[rVV10] NbW3Se4Te4 in P3m1, neutral Te vacancy (site 3 of 4), 36-atom cell, from the pure elements: defect formation energy = 1.65 eV
[PBEsol] MgLaPd2Zn in I-4m2, neutral magnesium vacancy (VMg), supercell size: 25 atoms, reference: pure elements: defect formation energy = 1.64 eV
[r²SCAN+rVV10] Rh3PtGa2 in P2/m, neutral platinum vacancy (VPt), supercell size: 24 atoms, reference: pure elements (remark: doubtful: it includes the strain energy of another functional's geometry): defect formation energy = 1.94 eV
[r²SCAN+SOC] ScTe3, neutral tellurium vacancy (VTe) (6-fold site) in a sheet, 32-site supercell, μ_Sc at the Sc-rich limit (remark: doubtful: it includes the strain energy of another functional's geometry): defect formation energy = -1.02 eV
[LDA] V3Ag2SbS6 in P-62m, neutral vanadium vacancy (Vac_V), supercell size: 36 atoms, reference: pure elements (remark: doubtful: it includes the strain energy of another functional's geometry): defect formation energy = 5.24 eV
[PET-OMat-S (machine-learned potential)] Cs2RbInI4 in P2/m, neutral rubidium on the cesium site (RbCs) (site 2 of 2), supercell size: 32 atoms, reference: pure elements: defect formation energy = 0.10 eV
[TM] In2GaP3 in Pmn2_1, neutral oxygen interstitial (O_i), supercell size: 24 atoms, reference: pure elements (remark: doubtful: it includes the strain energy of another functional's geometry): defect formation energy = -1.58 eV
[rev-vdW-DF2] CaLa2SbN in P4/mmm, neutral nitrogen vacancy (VN), supercell size: 40 atoms, reference: pure elements: defect formation energy = 3.66 eV
[PBEsol+D3(BJ)] Cs2LuAgCl6 in Fm-3m, neutral cesium on the silver site (CsAg), supercell size: 40 atoms, reference: pure elements (remark: doubtful: it includes the strain energy of another functional's geometry): defect formation energy = -2.72 eV
[HSE06] ordered Ga1.25Al0.75NP in Pm, neutral nitrogen vacancy (VN) (site 2 of 4), supercell size: 32 atoms, reference: pure elements (remark: doubtful: it includes the strain energy of another functional's geometry): defect formation energy = 2.69 eV
[HSE06] Zr4InN in P2/m, neutral nitrogen vacancy (VN), supercell size: 24 atoms, reference: pure elements (remark: doubtful: it includes the strain energy of another functional's geometry): defect formation energy = 4.05 eV
[HSE06] Ge7Si2C3 in Cm, neutral carbon vacancy (VC) (site 2 of 3), supercell size: 36 atoms, reference: pure elements (remark: doubtful: it includes the strain energy of another functional's geometry): defect formation energy = 1.25 eV
[r²SCAN] Ir4Co in C2/m, neutral carbon interstitial (C_i), 30-site supercell, μ_Co at the Co-rich limit: defect formation energy = 1.81 eV
[r²SCAN] Zn3STe2 in C222, neutral interstitial zinc (Zn_i), supercell size: 24 atoms, reference: pure elements: defect formation energy = 1.88 eV
[PBEsol] ordered Ba0.75Sr0.25Mg in P4/mmm, neutral barium vacancy (VBa) (14-fold site), supercell size: 32 atoms, reference: pure elements: defect formation energy = 1.49 eV
[r²SCAN+SOC] CaRhAl11 in P-1, neutral aluminum vacancy (VAl) (next to 12 Al, 1 Ca and 1 Rh), supercell size: 26 atoms, reference: pure elements (remark: doubtful: it includes the strain energy of another functional's geometry): defect formation energy = 0.86 eV